First-principles data

[GGA-PBE] CdInAlO4 in No. 74 (remark: doubtful): hole effective mass (harmonic mean over directions) = 1.419 m0
[LDA] GeSnSe4, isolated sheet (remark: doubtful: the gap is so narrow that the bands may be inverted): hole effective mass (harmonic mean over directions) = 0.352 m0
[GGA-PBE] WMo3O12 in Pm, +4.5% biaxial strain in the (001) plane, other dimensions held: hole effective mass (harmonic mean over directions) = 2.209 m0
[GGA-PBEsol] Pb4Sn2Bi2O13 in Imm2: hole effective mass (harmonic mean over directions) = 1.746 m0
[AM05] alpha-bismuth(III) oxide in No. 14, (010) biaxial strain, ε∥ = +3%, ε⊥ = 0: hole effective mass (harmonic mean over directions) = 1.275 m0
[GGA-PBE] GeSiO4 in No. 12, at 6 GPa: hole effective mass (harmonic mean over directions) = 1.259 m0
[GGA-PBEsol] cesium hexachlorohafnate (Cs2HfCl6) in No. 225, ε_biax = +1.5% in the (110) plane (remark: doubtful): hole effective mass (harmonic mean over directions) = 1.918 m0
[GGA-PBE] CdZnSSe in No. 8: hole effective mass (harmonic mean over directions) = 0.296 m0